Simulation summary

## Cu2 O4 Sc1 Y1 (space group P-3m1)
r2SCAN meta-GGA results
remark: without LO-TO splitting
highest zone-center phonon: 737 cm⁻¹

## ordered CdSe0.6Te0.4 (space group R3m)
HSE06 hybrid DFT results
lattice constant a: 4.463 Å
lattice constant c: 54.70 Å
density: 5.566 g/cm³
mean distance to the nearest neighbour: 2.694 Å
shortest distance from Se to its first shell of neighbours: 2.655 Å
longest distance from Se to its first shell of neighbours: 2.701 Å

## O2 S1 Sc1 Y1 (space group P4mm)
DFT (PBEsol) results
remark: without LO-TO splitting
highest zone-center phonon: 572 cm⁻¹

## B2 IrAl, biaxial ε∥ = +1.5%, (110) plane
M06-SX results
calculated band gap: 0.00 eV

## Ag1 Cd1 Cu1 Sn1 Te4 (space group I-4)
r2SCAN0 results
calculated smallest direct gap: 1.511 eV

## Al4 Sc1 Ta2 (space group I4/mmm)
HSE06 hybrid DFT results
formation energy: -0.42 eV per atom

## Ca2 Hg1 O3 (space group R-3m)
HSE06 hybrid DFT results
calculated band gap: 3.59 eV

## RbNaZn2As2 (space group P-3m1)
r2SCAN meta-GGA results
calculated band gap: 0.85 eV

## AgCuZnPbSe4 (space group I-4)
DFT-LDA results
volume: 24.1 Å³ per atom

## La2 Rh1 (space group R-3m), biaxial ε∥ = -1.6%, (0001) plane
DFT-LDA results
remark: doubtful: it relaxed to a cell whose proportions differ from the given one's by over 8%
calculated band gap: 0.00 eV

## Al1 Ru3 Ti4 (space group P4/mmm)
DFT (PBEsol) results
lowest optical phonon at the zone centre (negative if imaginary): 91.39 cm⁻¹
resistivity from phonons at 300 K (in the basal plane): 50.23 μΩ cm
resistivity from phonons at 300 K (along c): 89.37 μΩ cm
electron-phonon coupling constant λ: 0.403
electrons' mean free path at 300 K: 5.443 nm

## ordered Sn0.5Ge0.5 (space group Cmc2_1)
DFT-LDA results
volume: 26.4 Å³ per atom

## Pt1 Ti2 (space group I4/mmm)
BEEF-vdW results
density of states within about 0.2 eV of the Fermi level: 0.619 states/eV per atom
mean Fermi velocity: 4.520 10⁵ m/s
shear modulus (Hill average): 74.47 GPa
Young's modulus (Hill average): 192.9 GPa
elastic constant C11: 238.3 GPa
elastic constant C12: 120.8 GPa

## Ni3 Y2 Zn1 (space group R-3m)
DFT (PBEsol) results
remark: without LO-TO splitting
highest zone-center phonon: 261 cm⁻¹

## Cr1 Cu2 Pd1 (space group P4/mmm)
DFT (PBEsol) results
longitudinal speed of sound in a polycrystal: 5.164 km/s
transverse speed of sound in a polycrystal: 2.596 km/s
elastic Debye temperature: 369.6 K

## Ba3 Ni1 O4 (space group R-3c), [11-20] axis strained uniaxially by +2.4%
r2SCAN+rVV10 results
magnetic moment: 0.25 μB per atom